First-principles data

B2GP-PLYP-D3(BJ)//ωB97X-D3(BJ) run on gas-phase ion-pair formation e⁻ + BMe(OH2) → B(OH2)⁻ (as loosely held pieces) + CH3⁺ + e⁻ (remark: not checked against measurements) finished: thermochemical threshold energy at 0 K = 7.86 eV
PBE0-D3(BJ)//ωB97X-D3(BJ) run on the gas-phase dissociative electron attachment e⁻ + SiMe3(NHMe) → SiMe2(NHMe)⁻ + CH3 (remark: not checked against measurements) finished: thermochemical threshold energy at 0 K = 3.11 eV
ωB97M-V//ωB97X-D3(BJ) run on the gas-phase dissociative electron attachment e⁻ + chd → C6H7⁻ (SMILES [CH]1C=CC=CC1) + H, parent molecule: 1,3-cyclohexadiene (remark: not checked against measurements) finished: thermochemical threshold energy at 0 K = 2.68 eV
PBE0-D3(BJ)//ωB97X-D3(BJ) run on the gas-phase dissociative electron attachment e⁻ + EtPO3H2 → CH3CHP(O)(OH)2⁻ + H, parent molecule: ethylphosphonic acid (remark: not checked against measurements) finished: thermochemical threshold energy at 0 K = 2.63 eV
PBE0-D3(BJ)//ωB97X-D3(BJ) run on gas-phase DEA pathway from Mg(SiH3)2 to the fragment anion SiH3⁻ and its neutral counterpart Mg(SiH3) (remark: not checked against measurements) finished: thermochemical threshold energy at 0 K = 1.09 eV
ωB97M-V//ωB97X-D3(BJ) run on gas-phase DEA pathway from Al(GeH3)Cl2 to the fragment anion GeH3⁻ and its neutral counterpart AlCl2 (remark: not checked against measurements) finished: thermochemical threshold energy at 0 K = 1.34 eV
PBE0-D3(BJ)//ωB97X-D3(BJ) run on the gas-phase ion-pair formation e⁻ + CF3SO3H → SO2(OH)⁻ + CF3⁺ + e⁻, parent molecule: trifluoromethanesulfonic acid (remark: not checked against measurements) finished: thermochemical threshold energy at 0 K = 8.74 eV
CCSD(T)//ωB97X-D3(BJ) run on gas-phase dissociative electron attachment e⁻ + nBuNH2 → CH3CH2CH2CHNH2⁻ + H, parent molecule: butylamine (remark: not checked against measurements) finished: thermochemical threshold energy at 0 K = 4.17 eV
PBE0-D3(BJ)//ωB97X-D3(BJ) run on EI fragmentation Ru(CO)3(OH2) + e⁻ → [CO]⁺ + Ru(CO)2(OH2) + 2e⁻ (gas phase) (remark: not checked against measurements) finished: thermochemical threshold energy at 0 K = 15.67 eV
B2GP-PLYP-D3(BJ)//ωB97X-D3(BJ) run on the gas-phase ion-pair formation e⁻ + Ta(NtBu)(OH) → Ta(OH)⁻ + NtBu⁺ (rearranged) + e⁻ (remark: not checked against measurements) finished: thermochemical threshold energy at 0 K = 11.98 eV
PBE0-D3(BJ)//ωB97X-D3(BJ) run on the gas-phase dissociative electron attachment e⁻ + CoCp(CO) → Co(CO)⁻ + Cp (remark: not checked against measurements) finished: thermochemical threshold energy at 0 K = 3.04 eV
B2GP-PLYP-D3(BJ)//ωB97X-D3(BJ) run on gas-phase dissociative ionization e⁻ + TaCl(OMe) → TaCl⁺ + OCH3 + 2 e⁻ (remark: not checked against measurements; a ground state's spin is unsure) finished: thermochemical threshold energy at 0 K = 13.00 eV